HSE gives LaBiV2O8 (I-4) a computed minimum vertical gap between the valence and conduction bands of 4.01 eV and a computed band gap including spin-orbit coupling of 3.60 eV.
HSE gives BaLa₂PtO₅ (barium lanthanum platinum oxide) (P4/mbm) a computed minimum vertical gap between the valence and conduction bands of 3.96 eV.